r²SCAN predicts that Y2Au6Zn (P-3m1) has a magnitude of e²qQ/h at the Zn site of 0.194 MHz and a Zn NQR frequency ν_NQR (highest line) of 0.058 MHz. r²SCAN predicts that tetragonal Ir₂La₄Ge (I4̄2d) has a magnitude of e²qQ/h at the Ir site of 615 MHz and an Ir NQR frequency ν_NQR (highest line) of 310 MHz. r²SCAN gives La4CoCu2 (C2/m) a magnitude of e²qQ/h at the Cu site of 27.1 MHz and a Cu NQR frequency ν_NQR (highest line) of 14.8 MHz. r²SCAN gives orthorhombic IrNi₄La (Cmmm) a magnitude of e²qQ/h at the Ir site of 487 MHz and an Ir NQR frequency ν_NQR (highest line) of 267 MHz. r²SCAN gives tetragonal PdIrMg₂ (P4/mmm) a magnitude of e²qQ/h at the Ir site of 187 MHz and an Ir NQR frequency ν_NQR (highest line) of 93.7 MHz. r²SCAN gives monoclinic IrTa₈Ti₂ (C2/m) a magnitude of e²qQ/h at the Ir site of 72.3 MHz and an Ir NQR frequency ν_NQR (highest line) of 36.5 MHz. r²SCAN gives orthorhombic AuCu₂Si (Pnma) a magnitude of e²qQ/h at the Au site of 202 MHz and an Au NQR frequency ν_NQR (highest line) of 107 MHz. r²SCAN predicts that SrAu(SeO3)2 (C2/c) has a magnitude of e²qQ/h at the Au site of 290 MHz and an Au NQR frequency ν_NQR (highest line) of 149 MHz. r²SCAN gives rhombohedral Os₂Ba₆ON₆ (R3̄) a magnitude of e²qQ/h at the Os site of 786 MHz and an Os NQR frequency ν_NQR (highest line) of 394 MHz. r²SCAN gives tetragonal Ga₄Au₄La (P4₂/nmc) a magnitude of e²qQ/h at the Au site of 116 MHz and an Au NQR frequency ν_NQR (highest line) of 61.5 MHz. r²SCAN predicts that orthorhombic Zn₄IrNiLa₂ (Amm2) has a magnitude of e²qQ/h at the Ir site of 737 MHz and an Ir NQR frequency ν_NQR (highest line) of 401 MHz. r²SCAN predicts that orthorhombic PbHgCs₂ (Cmcm) has a magnitude of e²qQ/h at the Hg site of 513 MHz and a Hg NQR frequency ν_NQR (highest line) of 264 MHz.